ZrMnFe (Pm, No. 6) / r²SCAN / nearest neighbours (Mn–Fe) 2.45 Å / nearest neighbours (Mn–Mn) 2.46 Å / nearest neighbours (Fe–Fe) 2.51 Å / nearest neighbours (Zr–Fe) 2.89 Å
SrPd₂As₂ (P4/nmm, No. 129) / r²SCAN / nearest neighbours (Pd–As) 2.51 Å / nearest neighbours (Sr–As) 3.35 Å
ZrW₂ (Fd3̄m, No. 227) / r²SCAN / nearest neighbours (W–W) 2.70 Å / nearest neighbours (Zr–W) 3.16 Å
Rb₂NaCaBr₅ (Cmc2₁, No. 36) / r2SCAN+rVV10 / nearest neighbours (Na–Br) 2.72 Å / nearest neighbours (Ca–Br) 2.86 Å / nearest neighbours (Rb–Br) 3.30 Å
Hf₃PtAu₂Zn₃ (P6̄2m, No. 189) / r²SCAN / nearest neighbours (Pt–Zn) 2.60 Å / nearest neighbours (Au–Zn) 2.66 Å / nearest neighbours (Hf–Pt) 2.78 Å
RbNaPuF₆ (P3̄1c, No. 163) / r²SCAN / nearest neighbours (Pu–F) 2.16 Å / nearest neighbours (Na–F) 2.31 Å / nearest neighbours (Rb–F) 2.83 Å
silver tellurate (Ag₂TeO₄) (C2/c, No. 15) / r²SCAN / nearest neighbours (Te–O) 1.87 Å / nearest neighbours (Ag–O) 2.15 Å
FeMoF₅ (C2/c, No. 15) / r2SCAN+U / nearest neighbours (Fe–F) 1.93 Å / nearest neighbours (Mo–F) 2.05 Å
Pt2Sn (Pnma) / r²SCAN / nearest neighbours (Pt–Sn) 2.67 Å
dicalcium manganate (Ca₂MnO₄) (Cmce, No. 64) / r2SCAN+U / nearest neighbours (Mn–O) 1.86 Å / nearest neighbours (Ca–O) 2.30 Å
Ag₄Ru₆O₁₉ (I23, No. 197) / r²SCAN / nearest neighbours (Ru–O) 1.89 Å / nearest neighbours (Ag–O) 2.18 Å
TaW₃ (Fm3̄m, No. 225) / r²SCAN / nearest neighbours (Ta–W) 2.77 Å / nearest neighbours (W–W) 2.77 Å
Zr₁₀GeBi₆ (P3̄1m, No. 162) / r²SCAN / nearest neighbours (Zr–Ge) 2.71 Å / nearest neighbours (Zr–Zr) 2.97 Å / nearest neighbours (Zr–Bi) 2.99 Å
TaCoIrPt (Pmmm, No. 47) / r²SCAN / nearest neighbours (Co–Pt) 2.70 Å / nearest neighbours (Ta–Ir) 2.70 Å
Hf₂Mn₇ (C2, No. 5) / r²SCAN / nearest neighbours (Mn–Mn) 2.46 Å / nearest neighbours (Hf–Mn) 2.90 Å
KFePO₄ (P2₁/c, No. 14) / r2SCAN+U / nearest neighbours (P–O) 1.51 Å / nearest neighbours (Fe–O) 1.96 Å / nearest neighbours (K–O) 2.66 Å
FrHg₃Cl₇ (C2/m, No. 12) / r2SCAN+rVV10 / nearest neighbours (Hg–Cl) 2.33 Å / nearest neighbours (Fr–Cl) 3.35 Å
Fr₂CuBrCl₆ (I4/mmm, No. 139) / r2SCAN+rVV10 / nearest neighbours (Cu–Cl) 2.19 Å / nearest neighbours (Br–Cl) 2.39 Å / nearest neighbours (Fr–Cl) 3.78 Å
La₂Pt₄Ge₃Bi (P4̄m2, No. 115) / r²SCAN / nearest neighbours (Pt–Ge) 2.44 Å / nearest neighbours (Pt–Bi) 2.73 Å / nearest neighbours (La–Pt) 3.32 Å
Sr₂SnS₅ (P2₁2₁2, No. 18) / r²SCAN / nearest neighbours (S–S) 2.08 Å / nearest neighbours (Sn–S) 2.43 Å / nearest neighbours (Sr–S) 2.98 Å
Ti₄SnSb₂ (I4̄2d, No. 122) / r²SCAN / nearest neighbours (Ti–Sb) 2.80 Å / nearest neighbours (Ti–Sn) 2.84 Å
Sr₂Ag₁₂Al₅ (R3̄m, No. 166) / r²SCAN / nearest neighbours (Al–Al) 2.66 Å / nearest neighbours (Ag–Al) 2.68 Å / nearest neighbours (Sr–Ag) 3.36 Å
LaRhPdSi₂ (I4̄m2, No. 119) / r²SCAN / nearest neighbours (Pd–Si) 2.46 Å / nearest neighbours (Rh–Si) 2.46 Å / nearest neighbours (La–Si) 3.22 Å
magnesium cobalt pyrophosphate (MgCoP₂O₇) (C2, No. 5) / r2SCAN+U / nearest neighbours (P–O) 1.52 Å / nearest neighbours (Mg–O) 2.04 Å / nearest neighbours (Co–O) 2.07 Å
Rb₃BaPu₂O₉ (Cm, No. 8) / r2SCAN+U / nearest neighbours (Pu–O) 1.91 Å / nearest neighbours (Ba–O) 2.53 Å / nearest neighbours (Rb–O) 3.00 Å
Na₃U₂PuS₆ (C2/m, No. 12) / r²SCAN / nearest neighbours (U–S) 2.81 Å / nearest neighbours (Pu–S) 2.83 Å / nearest neighbours (Na–S) 2.93 Å
RbTlHg₂Br₈ (P1̄, No. 2) / r2SCAN+rVV10 / nearest neighbours (Hg–Br) 2.54 Å / nearest neighbours (Tl–Br) 2.62 Å / nearest neighbours (Rb–Br) 3.38 Å
Ni₂RuCu (P4/mmm, No. 123) / r²SCAN / nearest neighbours (Ni–Cu) 2.50 Å / nearest neighbours (Ni–Ru) 2.55 Å
CuAuSn₆ (C2/m, No. 12) / r²SCAN / nearest neighbours (Cu–Sn) 2.60 Å / nearest neighbours (Au–Sn) 2.72 Å
BaCa₂La (R3m, No. 160) / r²SCAN / nearest neighbours (Ca–La) 3.87 Å / nearest neighbours (Ba–Ba) 4.01 Å
Sr₂ZnFeO₆ (Fm3̄m, No. 225) / r2SCAN+U / nearest neighbours (Fe–O) 1.85 Å / nearest neighbours (Zn–O) 2.02 Å / nearest neighbours (Sr–O) 2.74 Å
MnNpF₆ (Fm3̄m, No. 225) / r2SCAN+U / nearest neighbours (Mn–F) 2.10 Å / nearest neighbours (Np–F) 2.17 Å